DFT results

compound & symmetry & theory & remark & ΔH_mix relative to BeZnTe2 (Pmc21) and BeZnSe2 (Pmc21) [meV/atom] \\
\hline
ordered BeZnTe1.5Se0.5 & Pm & r²SCAN+D3(BJ)-ATM & doubtful: it includes the strain energy of another functional's geometry & 30.66 \\